DFT results

formula; symmetry; system; theory; remark; computed band gap [eV]
SrPt2In2; C2/m; (010) face, 8.8 Å thin film; DFT (r2SCAN); -; 0.00
AgSnBi; R-3m; (11-20) face, 9.0 Å thin film; r2SCAN+SOC; -; 0.00
antifluorite dimagnesium carbide; -; -; DD-PBE0; -; 1.39
MoRu3Al2; P4/mmm; (110) surface, 6.3 Å film; HSEsol; -; 0.00
Zr2PtGe2; P4/mbm; (100) face, 13.1 Å thin film; hybrid DFT (HSE06); -; 0.00
SrCa2Cu9; C2/m; (100) face, 8.4 Å thin film; HISS; -; 0.00
Cs2YbCl4; I4/mmm; -; DD-r2SCANH; 4f levels left out; 8.41
Cd2In2O5; R3m; (11-20) face, 3.5 Å thin film; DFT (r2SCAN); -; 1.35
Cs2RbI3Br6; C2/m; -; DFT (r2SCAN); -; 2.11
ZrPS; P4/nmm; (100) surface, 3.6 Å film; hybrid DFT (HSE06); -; 0.00
HfPd2Si2; I4/mmm; -; DFT (PBEsol); -; 0.00
Sc2Ni2In; P4/mbm; (100) face, 3.5 Å thin film; DFT (r2SCAN); -; 0.00